Relaxed structures from a DFT study of N on Si's site at the perfect 60° dislocation in Si (Fd-3m)

They can include metastable forms and reference structures, such as a clean host or a free molecule. Learned potentials proposed many of the starting structures, and made any amorphous part.

The defect in the dipole's cell (NSi575, charge +1), relaxed in r2SCAN:
576
Lattice="18.2425 -18.9558 -1.0481 21.6862 18.9558 0.6063 0 0 15.3992" pbc="T T T"
Si 23.95 -0.382 -0.205
Si 26.117 0.5 -0.235
Si 17.634 -2.761 -0.063
Si 19.808 -16.205 0.008
Si 22.097 -15.403 0.021
Si 20.061 -6.715 0.047
Si 22.276 -5.912 0.045
Si 15.483 -3.597 0.005
Si 22.13 -3.545 -0.04
Si 24.347 -2.722 -0.02
Si 15.444 -15.434 0.059
Si 15.622 -13.082 0.131
Si 22.269 -13.033 0.07
Si 17.833 -12.25 0.086
Si 24.544 -12.269 0.109
Si 17.891 -9.889 0.104
Si 24.596 -9.871 0.106
Si 20.105 -9.08 0.079
Si 13.502 -6.832 0.144
Si 26.847 -6.641 0.115
Si 15.645 -5.95 0.085
Si 29.096 -3.311 0.131
Si 11.299 -3.178 0.143
Si 13.541 -9.151 0.173
Si 26.85 -9.071 0.162
Si 29.093 -5.764 0.179
Si 11.343 -9.883 0.34
Si 10.891 -0.929 0.332
Si 31.468 -2.614 0.368
Si 31.822 -0.23 0.39
Si 9.13 -6.145 0.48
Si 38.761 -0.426 0.512
Si 34.27 0.435 0.501
Si 6.914 -6.786 0.6
Si 9.144 -3.859 0.587
Si 34.894 2.732 0.722
Si 4.986 -2.75 0.754
Si 30.828 3.842 0.897
Si 33.029 6.765 0.879
Si 5.424 -0.414 0.969
Si 7.702 0.307 1.04
Si 1.12 0.408 0.973
Si 30.816 6.129 1.004
Si 8.394 2.617 1.133
Si 28.601 9.863 1.134
Si 28.699 3.094 1.255
Si 10.841 3.287 1.341
Si 10.841 5.742 1.295
Si 26.468 6.758 1.292
Si 13.087 9.058 1.313
Si 26.417 9.091 1.284
Si 24.305 13.057 1.344
Si 17.68 5.911 1.429
Si 24.303 5.938 1.387
Si 13.095 6.632 1.358
Si 19.892 6.708 1.425
Si 19.839 9.071 1.397
Si 15.342 9.862 1.372
Si 22.05 9.874 1.37
Si 22.097 12.233 1.392
Si 15.387 12.259 1.37
Si 17.661 13.021 1.412
Si 24.454 15.411 1.417
Si 15.627 2.723 1.492
Si 22.312 2.745 1.534
Si 17.835 3.545 1.509
Si 24.452 3.592 1.475
Si 17.816 15.39 1.461
Si 20.104 16.185 1.474
Si 13.982 -0.458 1.672
Si 20.579 -0.411 1.707
Si 16.123 0.387 1.659
Si 22.768 0.409 1.7
Si 27.197 -0.351 1.77
Si 18.735 -15.403 1.94
Si 18.769 -3.564 1.876
Si 25.548 -3.507 1.943
Si 14.381 -2.808 1.925
Si 20.957 -2.758 1.863
Si 29.057 0.946 1.915
Si 16.49 -16.241 1.96
Si 18.92 -13.042 1.999
Si 21.161 -12.239 1.994
Si 21.219 -9.87 2.004
Si 16.802 -9.093 2.036
Si 23.458 -9.081 2.021
Si 16.746 -6.739 2.01
Si 23.423 -6.7 1.984
Si 18.932 -5.924 1.964
Si 25.66 -5.89 2.022
Si 12.367 -3.905 2.047
Si 27.802 -2.656 2.012
Si 14.584 -12.252 2.071
Si 14.617 -9.917 2.095
Si 27.974 -9.919 2.108
Si 30.229 -6.618 2.132
Si 12.439 -6.187 2.122
Si 32.513 -5.87 2.238
Si 10.242 -9.162 2.303
Si 32.628 -3.477 2.275
Si 34.967 -2.756 2.342
Si 10.233 -6.862 2.365
Si 35.391 -0.413 2.392
Si 37.697 0.385 2.428
Si 5.866 -5.966 2.548
Si 8.124 -2.953 2.547
Si 31.255 0.74 2.522
Si 5.936 -3.639 2.647
Si 33.98 3.635 2.689
Si 10.845 -0.896 2.778
Si 31.776 2.999 2.801
Si 34.065 5.961 2.782
Si 2.17 -0.403 2.897
Si 4.462 0.403 2.936
Si 8.564 -0.67 2.96
Si 4.942 2.741 2.993
Si 29.727 6.834 2.974
Si 29.702 9.136 3.032
Si 7.292 3.464 3.059
Si 7.416 5.856 3.091
Si 27.575 6.017 3.212
Si 9.707 6.598 3.195
Si 11.963 9.902 3.218
Si 25.321 9.908 3.203
Si 25.351 12.241 3.248
Si 12.15 2.622 3.321
Si 27.672 3.675 3.319
Si 14.288 5.875 3.304
Si 16.523 6.69 3.341
Si 23.196 6.728 3.31
Si 16.483 9.071 3.306
Si 23.141 9.081 3.288
Si 18.721 9.859 3.321
Si 18.771 12.228 3.332
Si 21.012 13.027 3.327
Si 25.57 2.779 3.394
Si 14.399 3.492 3.381
Si 21.178 3.556 3.439
Si 21.013 5.915 3.354
Si 21.181 15.387 3.387
Si 23.426 16.212 3.369
Si 12.695 0.304 3.501
Si 18.997 2.746 3.456
Si 17.241 -0.422 3.622
Si 19.411 0.402 3.607
Si 23.915 -0.405 3.674
Si 26.08 0.474 3.699
Si 15.497 -3.599 3.85
Si 22.113 -3.558 3.814
Si 17.646 -2.765 3.792
Si 24.329 -2.748 3.838
Si 19.802 -16.203 3.855
Si 15.471 -15.43 3.909
Si 22.089 -15.398 3.868
Si 22.265 -13.032 3.918
Si 17.843 -12.251 3.937
Si 20.104 -9.085 3.929
Si 20.054 -6.72 3.896
Si 15.649 -5.953 3.94
Si 22.267 -5.925 3.896
Si 11.222 -2.997 3.857
Si 15.634 -13.075 3.975
Si 24.54 -12.269 3.957
Si 17.892 -9.89 3.955
Si 24.591 -9.876 3.955
Si 26.849 -9.08 4.015
Si 13.518 -6.866 4.049
Si 26.841 -6.655 3.972
Si 29.095 -5.774 4.036
Si 29.092 -3.325 4
Si 13.55 -9.176 4.054
Si 11.344 -9.895 4.198
Si 31.52 -2.667 4.211
Si 9.139 -6.097 4.318
Si 32.174 -0.363 4.335
Si 38.754 -0.427 4.348
Si 6.924 -6.755 4.443
Si 9.136 -3.798 4.412
Si 34.461 0.402 4.374
Si 5.009 -2.751 4.62
Si 34.934 2.737 4.578
Si 33.022 6.754 4.742
Si 1.097 0.414 4.807
Si 30.796 3.817 4.793
Si 5.518 -0.424 4.859
Si 30.805 6.11 4.872
Si 7.867 0.287 4.977
Si 8.425 2.623 4.993
Si 28.604 9.892 4.98
Si 10.846 5.747 5.149
Si 26.437 6.834 5.106
Si 26.405 9.15 5.109
Si 10.855 3.295 5.199
Si 24.303 5.937 5.225
Si 13.098 6.634 5.209
Si 13.089 9.06 5.164
Si 19.839 9.072 5.247
Si 15.344 9.863 5.221
Si 22.051 9.878 5.22
Si 22.097 12.238 5.244
Si 15.39 12.258 5.219
Si 24.312 13.048 5.201
Si 15.616 2.724 5.34
Si 28.721 2.967 5.299
Si 24.461 3.583 5.312
Si 17.677 5.908 5.28
Si 19.891 6.706 5.277
Si 17.663 13.019 5.259
Si 17.824 15.387 5.308
Si 24.469 15.407 5.278
Si 20.105 16.184 5.32
Si 22.31 2.749 5.371
Si 17.831 3.539 5.36
Si 13.856 -0.501 5.495
Si 16.027 0.377 5.494
Si 22.721 0.409 5.548
Si 20.557 -0.415 5.552
Si 18.767 -3.57 5.733
Si 20.95 -2.762 5.718
Si 27.249 -0.335 5.678
Si 16.506 -16.235 5.819
Si 18.747 -15.405 5.798
Si 21.163 -12.243 5.849
Si 23.417 -6.708 5.836
Si 18.936 -5.929 5.818
Si 12.297 -3.733 5.811
Si 25.54 -3.515 5.798
Si 14.386 -2.81 5.763
Si 18.924 -13.044 5.854
Si 14.599 -12.271 5.925
Si 21.217 -9.874 5.857
Si 16.806 -9.093 5.888
Si 23.456 -9.088 5.873
Si 16.752 -6.739 5.862
Si 12.392 -6.058 5.939
Si 25.652 -5.897 5.876
Si 27.786 -2.651 5.864
Si 14.634 -9.945 5.956
Si 27.974 -9.921 5.961
Si 30.232 -6.621 5.989
Si 10.244 -9.139 6.145
Si 32.522 -5.885 6.097
Si 32.648 -3.5 6.142
Si 10.226 -6.837 6.206
Si 34.99 -2.767 6.199
Si 35.493 -0.436 6.287
Si 37.759 0.381 6.305
Si 31.382 0.661 6.263
Si 5.881 -5.957 6.404
Si 8.184 -2.951 6.421
Si 29.1 0.871 6.369
Si 5.978 -3.627 6.512
Si 34.004 3.633 6.54
Si 31.819 2.947 6.641
Si 34.079 5.957 6.633
Si 2.133 -0.398 6.727
Si 4.412 0.414 6.746
Si 4.935 2.744 6.835
Si 29.707 6.862 6.818
Si 8.762 -0.725 6.918
Si 7.288 3.476 6.9
Si 7.413 5.863 6.938
Si 29.703 9.16 6.877
Si 27.506 6.171 7.042
Si 9.705 6.601 7.045
Si 27.565 3.89 7.092
Si 23.145 9.084 7.136
Si 11.964 9.9 7.071
Si 25.335 9.893 7.074
Si 25.366 12.235 7.109
Si 12.153 2.592 7.18
Si 25.557 2.789 7.243
Si 14.396 3.482 7.236
Si 14.285 5.868 7.156
Si 21.02 5.915 7.205
Si 16.52 6.688 7.192
Si 23.204 6.732 7.155
Si 16.481 9.069 7.156
Si 18.719 9.858 7.172
Si 18.768 12.228 7.184
Si 21.007 13.027 7.178
Si 21.171 15.388 7.237
Si 23.41 16.215 7.212
Si 19.003 2.747 7.304
Si 21.187 3.555 7.288
Si 17.235 -0.418 7.447
Si 12.759 0.278 7.424
Si 23.829 -0.405 7.514
Si 19.414 0.401 7.455
Si 25.964 0.442 7.501
Si 17.637 -2.76 7.64
Si 19.811 -16.207 7.716
Si 22.098 -15.406 7.726
Si 22.264 -5.926 7.748
Si 15.485 -3.595 7.707
Si 22.111 -3.561 7.666
Si 24.319 -2.741 7.686
Si 15.477 -15.432 7.769
Si 15.636 -13.081 7.836
Si 22.269 -13.036 7.773
Si 17.842 -12.251 7.79
Si 24.544 -12.273 7.812
Si 17.892 -9.891 7.807
Si 24.593 -9.877 7.809
Si 20.103 -9.086 7.782
Si 13.505 -6.828 7.845
Si 20.053 -6.722 7.75
Si 26.845 -6.651 7.822
Si 15.648 -5.948 7.787
Si 29.097 -3.309 7.843
Si 11.299 -3.175 7.842
Si 13.545 -9.146 7.874
Si 26.85 -9.077 7.867
Si 29.097 -5.762 7.887
Si 11.345 -9.875 8.041
Si 10.891 -0.926 8.029
Si 31.534 -2.641 8.053
Si 9.129 -6.141 8.181
Si 38.773 -0.429 8.241
Si 32.227 -0.335 8.173
Si 34.494 0.396 8.229
Si 6.913 -6.777 8.301
Si 9.144 -3.855 8.287
Si 34.946 2.73 8.429
Si 4.982 -2.749 8.456
Si 30.795 3.85 8.59
Si 33.029 6.777 8.578
Si 5.414 -0.412 8.669
Si 7.695 0.308 8.739
Si 1.126 0.406 8.688
Si 30.815 6.135 8.696
Si 29.05 0.913 8.81
Si 8.391 2.617 8.833
Si 28.595 9.874 8.836
Si 28.64 3.159 8.982
Si 10.839 3.287 9.041
Si 10.84 5.741 8.996
Si 26.446 6.801 9.028
Si 13.088 9.058 9.016
Si 26.404 9.122 9.001
Si 24.304 13.056 9.045
Si 17.681 5.913 9.129
Si 24.296 5.943 9.082
Si 13.095 6.631 9.059
Si 19.893 6.709 9.125
Si 19.839 9.074 9.097
Si 15.345 9.857 9.076
Si 22.051 9.876 9.07
Si 22.094 12.237 9.092
Si 15.393 12.25 9.08
Si 17.665 13.016 9.117
Si 24.45 15.411 9.118
Si 15.629 2.724 9.193
Si 22.31 2.748 9.23
Si 17.838 3.547 9.21
Si 24.451 3.595 9.153
Si 17.828 15.384 9.174
Si 20.111 16.184 9.182
Si 13.983 -0.457 9.374
Si 20.566 -0.409 9.431
Si 27.195 -0.285 9.445
Si 16.126 0.388 9.364
Si 22.747 0.413 9.44
Si 18.768 -3.565 9.582
Si 25.554 -3.492 9.642
Si 14.382 -2.808 9.626
Si 20.955 -2.756 9.571
Si 16.5 -16.242 9.678
Si 18.742 -15.404 9.651
Si 18.923 -13.042 9.705
Si 21.164 -12.238 9.699
Si 21.22 -9.869 9.707
Si 16.798 -9.096 9.737
Si 23.459 -9.078 9.723
Si 16.745 -6.742 9.713
Si 23.426 -6.697 9.685
Si 18.93 -5.925 9.669
Si 25.66 -5.878 9.722
Si 12.366 -3.903 9.747
Si 27.792 -2.6 9.7
Si 14.574 -12.261 9.768
Si 14.613 -9.924 9.796
Si 27.974 -9.919 9.812
Si 30.23 -6.616 9.839
Si 12.438 -6.186 9.822
Si 32.517 -5.878 9.949
Si 10.238 -9.161 10.002
Si 32.634 -3.49 9.989
Si 31.142 0.707 9.967
Si 10.233 -6.86 10.066
Si 34.971 -2.762 10.054
Si 8.123 -2.952 10.247
Si 35.426 -0.425 10.182
Si 37.715 0.38 10.18
Si 5.864 -5.964 10.251
Si 5.935 -3.637 10.348
Si 31.75 2.927 10.448
Si 33.95 3.614 10.365
Si 10.844 -0.895 10.475
Si 34.055 5.942 10.471
Si 2.168 -0.404 10.613
Si 4.461 0.403 10.644
Si 8.563 -0.67 10.659
Si 4.943 2.74 10.698
Si 29.712 6.839 10.66
Si 29.698 9.14 10.729
Si 7.292 3.464 10.762
Si 7.417 5.856 10.794
Si 27.568 6.019 10.93
Si 9.707 6.598 10.898
Si 11.963 9.903 10.922
Si 25.317 9.918 10.923
Si 12.15 2.623 11.021
Si 27.665 3.681 11.025
Si 14.289 5.874 11.004
Si 16.524 6.69 11.044
Si 23.195 6.727 11.011
Si 16.484 9.071 11.011
Si 23.14 9.081 10.989
Si 18.723 9.858 11.025
Si 18.772 12.227 11.04
Si 25.348 12.248 10.958
Si 21.013 13.026 11.032
Si 25.558 2.81 11.081
Si 14.4 3.492 11.082
Si 21.181 3.557 11.139
Si 21.012 5.915 11.057
Si 21.18 15.387 11.098
Si 23.425 16.212 11.076
Si 12.693 0.304 11.201
Si 18.999 2.746 11.158
Si 17.239 -0.424 11.332
Si 19.407 0.401 11.326
Si 23.987 -0.366 11.392
Si 26.165 0.533 11.394
Si 22.133 -3.539 11.517
Si 17.642 -2.768 11.496
Si 24.351 -2.711 11.538
Si 19.805 -16.202 11.565
Si 15.442 -15.436 11.607
Si 22.092 -15.396 11.574
Si 22.268 -13.028 11.621
Si 17.834 -12.252 11.637
Si 20.106 -9.079 11.63
Si 20.062 -6.712 11.598
Si 15.642 -5.96 11.641
Si 22.278 -5.907 11.597
Si 15.493 -3.604 11.552
Si 11.22 -2.996 11.556
Si 15.621 -13.081 11.675
Si 24.542 -12.264 11.66
Si 17.891 -9.89 11.655
Si 24.595 -9.868 11.657
Si 26.85 -9.069 11.717
Si 13.511 -6.876 11.749
Si 26.847 -6.639 11.669
Si 29.091 -5.756 11.734
Si 29.096 -3.302 11.678
Si 13.536 -9.19 11.752
Si 11.329 -9.918 11.893
Si 31.484 -2.634 11.887
Si 9.138 -6.098 12.018
Si 31.888 -0.274 11.981
Si 6.924 -6.758 12.143
Si 9.136 -3.799 12.111
Si 38.752 -0.429 12.091
Si 34.284 0.418 12.072
Si 5.011 -2.751 12.322
Si 34.893 2.724 12.263
Si 30.758 3.776 12.432
Si 32.997 6.725 12.429
Si 1.097 0.415 12.531
Si 30.775 6.078 12.548
Si 5.526 -0.425 12.562
Si 7.873 0.287 12.677
Si 8.428 2.623 12.694
Si 28.603 9.889 12.681
Si 10.847 5.746 12.849
Si 26.446 6.823 12.823
Si 26.408 9.141 12.824
Si 28.74 2.775 12.933
Si 10.857 3.295 12.899
Si 24.305 5.94 12.93
Si 13.099 6.634 12.909
Si 13.09 9.059 12.864
Si 15.343 9.864 12.928
Si 22.051 9.874 12.923
Si 22.099 12.234 12.947
Si 15.387 12.261 12.931
Si 24.311 13.052 12.909
Si 15.616 2.723 13.04
Si 24.457 3.587 13.008
Si 17.677 5.906 12.982
Si 19.89 6.704 12.979
Si 19.839 9.069 12.95
Si 17.661 13.019 12.968
Si 17.814 15.387 13.025
Si 24.47 15.409 12.983
Si 20.098 16.183 13.032
Si 22.312 2.752 13.076
Si 17.831 3.538 13.062
Si 13.849 -0.504 13.196
Si 16.018 0.375 13.196
Si 20.587 -0.41 13.262
Si 22.761 0.416 13.254
Si 18.771 -3.57 13.433
Si 20.956 -2.758 13.417
Si 27.591 -0.009 13.35
N 29.052 1.044 13.377
Si 16.482 -16.234 13.517
Si 18.734 -15.401 13.497
Si 21.168 -12.228 13.548
Si 23.456 -6.655 13.534
Si 18.935 -5.929 13.517
Si 12.293 -3.738 13.51
Si 25.624 -3.385 13.49
Si 14.382 -2.813 13.462
Si 27.91 -2.449 13.55
Si 18.923 -13.037 13.553
Si 14.568 -12.293 13.62
Si 21.231 -9.853 13.556
Si 16.795 -9.102 13.586
Si 23.476 -9.052 13.572
Si 16.749 -6.745 13.561
Si 12.388 -6.064 13.637
Si 25.702 -5.809 13.569
Si 14.619 -9.961 13.653
Si 27.975 -9.918 13.659
Si 30.228 -6.617 13.682
Si 10.24 -9.152 13.842
Si 32.508 -5.857 13.798
Si 32.603 -3.456 13.838
Si 30.792 0.761 13.829
Si 10.222 -6.847 13.904
Si 34.949 -2.751 13.901
Si 35.35 -0.405 13.985
Si 37.677 0.39 14.012
Si 5.883 -5.96 14.105
Si 8.185 -2.952 14.121
Si 5.981 -3.63 14.212
Si 33.929 3.585 14.219
Si 31.719 2.901 14.313
Si 34.041 5.92 14.324
Si 2.151 -0.4 14.432
Si 4.424 0.414 14.448
Si 4.942 2.745 14.537
Si 29.716 6.838 14.511
Si 8.765 -0.727 14.618
Si 7.293 3.478 14.6
Si 7.416 5.865 14.637
Si 29.701 9.141 14.572
Si 27.605 3.752 14.74
Si 27.546 6.067 14.717
Si 9.707 6.603 14.744
Si 23.147 9.08 14.839
Si 11.963 9.903 14.768
Si 25.336 9.892 14.777
Si 25.368 12.233 14.812
Si 12.153 2.591 14.879
Si 14.395 3.481 14.935
Si 14.284 5.867 14.856
Si 21.02 5.913 14.907
Si 16.518 6.686 14.892
Si 23.205 6.727 14.859
Si 16.48 9.067 14.857
Si 18.718 9.856 14.873
Si 18.768 12.224 14.886
Si 21.008 13.023 14.879
Si 21.173 15.383 14.939
Si 23.411 16.217 14.914
Si 19.003 2.746 15.006
Si 25.542 2.803 14.957
Si 21.188 3.554 14.99
Si 17.233 -0.419 15.142
Si 12.755 0.277 15.124
Si 19.413 0.4 15.147
